Simulation summary

crystal, symmetry, system, functional, remark, result
SrZnP, C2/m, -, HSE06 hybrid DFT, -, softest optical mode frequency at q = 0 (negative if unstable) 99.71 cm⁻¹
Pb5C2Ge2Sn, R3m, -, HSE06 hybrid DFT, -, cell volume per atom 25 Å^3/atom
Hf2VAu, P4/mmm, on the lattice of Ti2VAu, DFT (PBEsol), -, phonon-limited in-plane resistivity ρab at room temperature 21.73 uOhm cm; phonon-limited resistivity along the c axis at room temperature 23.99 uOhm cm; total EPC strength λ 0.588; electron MFP at room temperature 3.929 nm
Ag5Ge, C2/m, -, HSE06 hybrid DFT, -, mean density of states in a window of roughly ±0.2 eV centred on EF 0.250 states/eV per atom
Co4PtNi, P6/mmm, -, EAM (force field), without LO-TO splitting, ω_max(Γ) 316 cm⁻¹
LaIr2SiAs, I4mm, -, BLYP, -, formation energy -0.8 eV atom⁻¹
CaHN, I4mm, using the SrHN cell parameters, OFR2, -, calculated band gap Eg 1.7 eV
Pt2Co5NiGe4, Fmm2, -, SevenNet-0 (machine-learned potential), -, cell volume per atom 13 Å^3/atom
KNaTl2I4, P2/m, -1.5% uniaxial strain along [100], DFT (PBEsol), -, "softest optical mode frequency at q = 0 (negative if unstable) 20.13 cm⁻¹; relative permittivity εr (electronic contribution, averaged over directions) 4.399; long-wavelength index of refraction (isotropic average) 2.097"
ZrFe4Au, F-43m, -1.5% (001) biaxial strain, r2SCAN meta-GGA, -, calculated band gap Eg 0.0 eV
ullmannite-type IrBiS, -, -, PBE0-1/3, -, calculated band gap Eg 2.7 eV
Sn2In2STe4, P-3m1, -, DFT-LDA, -, cell volume per atom 29 Å^3/atom